Simulation summary

Calculations on NaCuV2Cl6 (space group R3) with r2SCAN+U yield a computed energy gap of 3.2 eV.

With r²SCAN, we obtain for Ga3VO7 (space group R3m) an average volume per atom of 12 Å³ per atom.

Calculations on CaIr (space group Pm-3m) with GGA-PBE yield a heat of formation of 0.0 eV per atom.

With GGA-PBEsol, we obtain for Co3PtH (space group Pm-3m) a magnetization M of 1.0 Bohr magnetons per atom.

Calculations on Li13Cr5O18 (space group C2/c) with r2SCAN+U (remark: the magnetic order is undecided) yield a maximum local magnetic moment of 1.63 Bohr magnetons and a saturation magnetic polarisation Js of 0.27 T.

Calculations on Ag2BaSnS4 (space group I222) with HSE06 yield a computed direct band gap of 1.68 eV.

With a learned potential, on a structure that the potential relaxed and DFT didn't, we obtain for RbKTl4S3 (space group P1) a volume after relaxation with a machine-learning interatomic potential instead of DFT of 30.51 Å³ per atom, a MLFF formation energy E_form of the MLFF-optimised structure without DFT re-optimisation of -0.625 eV per atom and a MLIP energy above competing phases (MLIP-relaxed structure, no DFT relaxation) of 25 meV/atom.

With r²SCAN, we obtain for Li4PbSb2 (space group R-3m) a heat of formation of -0.6 eV per atom.